Ca3Mg2Cu2As4 in P-3m1, electrons by r2SCAN + spin-orbit coupling (remark: The undoped crystal's own electrons and holes change the coefficient by 10 μV/K or more up to 10¹⁸ per cm³ at 600 K and up to 10¹⁹ at 900 K, and the second set's often at heavier doping and lower temperature too. Those values, of which some even have their sign reversed, hang on the gap, and on giving electrons and holes the same relaxation time. r2SCAN usually makes a gap too narrow. HSE06 gives these bands a gap of 0.87 eV) => Seebeck coefficient (1e+18 cm⁻³ doping, 300 K) -541 uV/K, Seebeck coefficient (1e+19 cm⁻³ doping, 300 K) -344 uV/K, Seebeck coefficient (1e+20 cm⁻³ doping, 300 K) -156 uV/K, Seebeck coefficient (1e+21 cm⁻³ doping, 300 K) -60 uV/K
CuNb2O6 in Pbcn by r2SCAN => average linear thermal expansion coefficient at 100 K 3.0 ×10⁻⁶ K⁻¹, average linear thermal expansion coefficient at 200 K 5.2 ×10⁻⁶ K⁻¹, average linear thermal expansion coefficient at 300 K 6.3 ×10⁻⁶ K⁻¹, average linear thermal expansion coefficient at 400 K 6.9 ×10⁻⁶ K⁻¹, average linear thermal expansion coefficient at 500 K 7.2 ×10⁻⁶ K⁻¹, average linear thermal expansion coefficient at 700 K 7.5 ×10⁻⁶ K⁻¹
Sr(NO3)2 in Fdd2 by r2SCAN => Fröhlich polaron constant α of conduction electrons 13.5, dimensionless Fröhlich hole–phonon coupling constant 18.6, mean energy of the longitudinal polar phonons 28 meV
NaAl(CO3)(OH)2 in Imma, electrons by r2SCAN + spin-orbit coupling => maximum S²σ/τ at 300 K 5.3 ×10¹⁰ W/(m K² s), maximum S²σ/τ at 600 K 14 ×10¹⁰ W/(m K² s), maximum S²σ/τ at 900 K 24 ×10¹⁰ W/(m K² s)
stannite Cu2HgGeS4 by r2SCAN => percent change in lattice parameter a per 1% change in volume 0.31, percent expansion of the c axis for 1% volume expansion 0.39
Pb3ZrTi2O9 in Pmm2 by r2SCAN => cell volume per atom 14 A^3/atom
alpha-Cs3Sb2Cl9 in P-3m1 by r2SCAN and r2SCAN+rVV10 => total (electronic + ionic) dielectric constant 11
Sr2Np2O7 in P21/m by r2SCAN => O rms displacement from equilibrium along a, ⟨u_a²⟩^(1/2), at 298 K 0.095 Å, u_rms(O) along b at 298 K 0.098 Å, root mean square atomic displacement (O, ∥ c, 298 K) 0.092 Å
Ca6Se5S in C2/m, holes by HSE06 + spin-orbit coupling => Seebeck coefficient (1e+18 cm⁻³ doping, 600 K) 576 uV/K, Seebeck coefficient (1e+19 cm⁻³ doping, 600 K) 379 uV/K, Seebeck coefficient (1e+20 cm⁻³ doping, 600 K) 192 uV/K, Seebeck coefficient (1e+21 cm⁻³ doping, 600 K) 69 uV/K
Y3CuGeSe7 in P63 by r2SCAN => high-frequency edge of the phonon DOS 303 cm^-1, ω_LO,max at Γ 303 cm^-1, mean phonon frequency 145 cm^-1, equivalent Debye temperature for the first phonon frequency moment 278 K, maximum phonon gap 31 cm^-1, zero-point energy 26.9 meV/atom
AgAl5S8 in F-43m, temp. 600 K by r2SCAN => frequency at which the normalised accumulated lattice thermal conductivity for 100 nm crystallites reaches 50% 82 cm^-1, frequency at which the normalised accumulated lattice thermal conductivity for 100 nm crystallites reaches 90% 243 cm^-1
YbZn2As2 in P-3m1, electrons by HSE06 + spin-orbit coupling => maximum S²σ/τ at 300 K 14 ×10¹⁰ W/(m K² s), maximum S²σ/τ at 600 K 45 ×10¹⁰ W/(m K² s), maximum S²σ/τ at 900 K 83 ×10¹⁰ W/(m K² s)
wurtzite-derived BeSiN2 by r2SCAN (remark: signs depend on the cell's orientation) => linear electro-optic coefficient r33 1.17 pm/V, linear electro-optic coefficient r13 -0.33 pm/V, linear electro-optic coefficient r23 -0.30 pm/V, linear electro-optic coefficient r51 -0.14 pm/V, linear electro-optic coefficient r42 -0.13 pm/V
Cr2F7 in Imma by r2SCAN+U (remark: without LO-TO splitting) => highest optical phonon frequency at Γ 764 cm^-1
LiAlSi2O6·H2O in P1 by r2SCAN => ε_∞ 2.31, ionic part of the relative permittivity 2.50, refractive index n 1.52, optical birefringence 0.016, below-gap reflectance 0.042, electronic polarizability α_e 10.6 Å³ per formula unit [experiment: LiAlSi2O6(H2O) (bikitaite, P21/m): refractive index = 1.523 (at 589 nm, greatest principal value)]
TiRuGe in Ima2 by HSE06 + spin-orbit coupling => 300 K conductivity-to-relaxation-time ratio (undoped) 62 ×10¹⁸ per Ω m s, 600 K conductivity-to-relaxation-time ratio (undoped) 63 ×10¹⁸ per Ω m s, 900 K conductivity-to-relaxation-time ratio (undoped) 65 ×10¹⁸ per Ω m s
Co2V2O5(SeO3)2 in P2_1/m by r2SCAN+U (remark: without LO-TO splitting) => highest optical phonon frequency at Γ 973 cm^-1
NbW6Mo in P4/mmm by PBEsol + spin-orbit coupling => ħΩ_p 6.2 eV, RMS Fermi speed 0.77 ×10⁶ m/s, ħω_ln 20 meV, ħω̄_2 22 meV, EPC constant λ × second moment of the phonon energy ⟨ω²⟩ 110 meV², energy below which phonons contribute 50% of the EPC constant λ 21 meV
Bi2SnSe4 in R-3m, electrons by r2SCAN + spin-orbit coupling (remark: The undoped crystal's own electrons and holes change the coefficient by 10 μV/K or more up to 10¹⁸ per cm³ at 300 K, up to 10¹⁹ at 600 K and up to 10²⁰ at 900 K, and the second set's often at heavier doping and lower temperature too. Those values, of which some even have their sign reversed, hang on the gap, and on giving electrons and holes the same relaxation time. r2SCAN usually makes a gap too narrow. HSE06 gives these bands a gap of 0.20 eV) => Seebeck coefficient (1e+18 cm⁻³ doping, 300 K) -101 uV/K, Seebeck coefficient (1e+19 cm⁻³ doping, 300 K) -108 uV/K, Seebeck coefficient (1e+20 cm⁻³ doping, 300 K) -44 uV/K
KCdCl3 in Pnma, holes by HSE06 + spin-orbit coupling => Seebeck coefficient (1e+18 cm⁻³ doping, 600 K) 801 uV/K, Seebeck coefficient (1e+19 cm⁻³ doping, 600 K) 603 uV/K, Seebeck coefficient (1e+20 cm⁻³ doping, 600 K) 405 uV/K, Seebeck coefficient (1e+21 cm⁻³ doping, 600 K) 209 uV/K
InSbS in Cm, temp. 600 K by r2SCAN+rVV10 => lattice thermal conductivity (k_L) 1.9 W m⁻¹ K⁻¹, monoisotopic lattice thermal conductivity 1.9 W m⁻¹ K⁻¹, lattice contribution to the thermal conductivity with 100 nm grains 1.3 W m⁻¹ K⁻¹, lattice thermal diffusivity 1.3 mm²/s, constant-volume volumetric heat capacity ρc_v 1.47 MJ/(m³ K), anharmonic linewidth/frequency (heat-capacity-weighted, %) 4.5
Cs2TiGe3O9 in P6_3/m by r2SCAN (remark: without LO-TO splitting) => highest optical phonon frequency at Γ 954 cm^-1
Ba2GeSe4 in Ama2, at 600 K by r2SCAN+rVV10 => lattice thermal conductivity (k_L) 0.33 W m⁻¹ K⁻¹, monoisotopic lattice thermal conductivity 0.34 W m⁻¹ K⁻¹, lattice contribution to the thermal conductivity with 100 nm grains 0.32 W m⁻¹ K⁻¹, lattice thermal diffusivity 0.26 mm²/s, constant-volume volumetric heat capacity ρc_v 1.28 MJ/(m³ K), anharmonic linewidth/frequency (heat-capacity-weighted, %) 7.5
W3MoTe4Se4 in P3m1 by r2SCAN+rVV10 (remark: without LO-TO splitting) => highest optical phonon frequency at Γ 298 cm^-1